Calculated properties

| Compound | System | Theory | Remark | ΔG°(25 °C) [kJ mol⁻¹] |
|---|---|---|---|---|
| the aqueous conversion of [CoCl(H2O)5]⁺ (octahedral, quartet) to [CoCl(H2O)4]⁺ (trigonal bipyramidal, quartet) | balanced by liquid water | PBE0-D3(BJ)/SMD//B3LYP-D4 with no outer waters | not checked against measurements | 8.6 |
| aqueous conversion of [TeCl(OH)3(H2O)2] (distorted octahedral, singlet) to [TeCl(OH)3(H2O)] (square pyramidal, singlet) | balanced by liquid water | r2SCAN-D4/SMD//B3LYP-D4 with no outer waters | not checked against measurements | -8.9 |
| the aqueous conversion of [Ru(C6H15NO3)(H2O)3]³⁺ (octahedral, doublet, ligand bound by 2 alcohol OH and 1 amine N, protonated at alcohol O and coordinated alcohol O ×2) to [Ru(C6H16NO3)(OH)(H2O)4]³⁺ (octahedral, doublet, ligand bound by 1 alcohol OH, protonated at alcohol O ×2, amine N and coordinated alcohol O) | balanced by liquid water; ligand, in any protonation state: triethanolamine | LC-ωPBE-D3(BJ)/SMD//B3LYP-D4 with no outer waters | not checked against measurements | 42.2 |
| aqueous conversion of [Ni(HO2)2(H2O)4] (octahedral, triplet, ligand bound by 2 O, protonated at O ×2) to [Ni(HO2)(H2O2)(OH)(H2O)3] (octahedral, triplet, ligand bound by 2 OH, protonated at O and coordinated O ×2) | balanced by liquid water; ligand, in any protonation state: peroxide | ωB97M-V/SMD//B3LYP-D4 with no outer waters | not checked against measurements | 7.5 |
| aqueous conversion of [Mn(HO2)2(H2O2)(OH)(H2O)2] (octahedral, quintet, ligand bound by 2 O and 1 OH, protonated at O ×3 and coordinated O) to [Mn(HO2)3(H2O)2] (square pyramidal, quintet, ligand bound by 3 O, protonated at O ×3) | balanced by liquid water; ligand, in any protonation state: peroxide | r2SCAN-D4/SMD//B3LYP-D4 with no outer waters | not checked against measurements | -11.5 |
| the aqueous conversion of [Fe(NH3)3(OH)(H2O)]⁺ (trigonal bipyramidal, quintet) to [Fe(NH3)3(OH)]⁺ (tetrahedral, quintet) | balanced by liquid water | PBE0-D3(BJ)/SMD//B3LYP-D4 with no outer waters | not checked against measurements | -2.9 |
| the aqueous conversion of [In(C10H12N2O8)(H2O)2]⁻ (dodecahedral, singlet, ligand bound by 2 amine N and 4 carboxyl O) to [In(C10H12N2O8)(H2O)]⁻ (pentagonal bipyramidal, singlet, ligand bound by 2 amine N and 4 carboxyl O) | balanced by liquid water; ligand, in any protonation state: ethylenediaminetetraacetate | LC-ωPBE-D3(BJ)/SMD//B3LYP-D4 with no outer waters | not checked against measurements | -25.2 |
| the aqueous conversion of [In(C7H5O3)(OH)(H2O)4]⁺ (octahedral, singlet, ligand bound by 1 carboxyl O, protonated at phenolic O) to [In(C7H5O3)(OH)(H2O)3]⁺ (octahedral, singlet, ligand bound by 2 carboxyl O, protonated at phenolic O) | balanced by liquid water; ligand, in any protonation state: salicylate | r2SCAN-D4/SMD//B3LYP-D4 with no outer waters | not checked against measurements | 3.4 |
| the aqueous conversion of [Y(C2H3O2)(H2O)6]²⁺ (dodecahedral, singlet, ligand bound by 2 carboxyl O) to [Y(C2H3O2)(H2O)8]²⁺ (tricapped trigonal prismatic, singlet, ligand bound by 1 carboxyl O) | balanced by liquid water; ligand, in any protonation state: acetate | ωB97M-V/SMD//B3LYP-D4 with no outer waters | not checked against measurements | 18.6 |
| the aqueous conversion of [WO(C6H4O2)(C6H5O2)(OH)] (distorted octahedral, singlet, ligand bound by 3 phenolic O and 1 phenolic OH, protonated at coordinated phenolic O) to [WO(C6H4O2)(C6H5O2)(OH)(H2O)] (octahedral, singlet, ligand bound by 3 phenolic O, protonated at phenolic O) | balanced by liquid water; ligand, in any protonation state: catecholate | r2SCAN-D4/SMD//B3LYP-D4 with no outer waters | not checked against measurements | 9.7 |
| the aqueous conversion of [Ni(C4H4O5)(H2O)5] (octahedral, triplet, ligand bound by 1 carboxyl O, protonated at alcohol O) to [Ni(C4H4O5)(H2O)4] (octahedral, triplet, ligand bound by 1 alcohol OH and 1 carboxyl O, protonated at coordinated alcohol O) | balanced by liquid water; ligand, in any protonation state: L-malate | ωB97M-V/SMD//B3LYP-D4 with no outer waters | not checked against measurements | 8.6 |
| aqueous conversion of [Cu(NH3)(H2O)2]⁺ (distorted T-shaped, singlet) to [Cu(NH3)(H2O)3]⁺ (tetrahedral, singlet) | balanced by liquid water | ωB97M-V/SMD//B3LYP-D4 with no outer waters | not checked against measurements | 10.7 |